[revPBE] ordered W₀.₅Mo₀.₅Se₂ (Pmmn), sheet, 1L (remark: doubtful: it includes the strain energy of another functional's geometry): heat of formation = -0.58 eV/atom
[MACE-MPA-0 (machine-learned potential)] ordered MgSi₀.₅Ge₀.₅O₃ (Cm): heat of formation = -2.60 eV/atom
[AM05] TiSi₃C₄ (P3m1) (remark: doubtful: it includes the strain energy of another functional's geometry): heat of formation = -0.13 eV/atom
[DFT (PBE)] CSi₃ (R3m) (remark: doubtful: it includes the strain energy of another functional's geometry): heat of formation = 0.30 eV/atom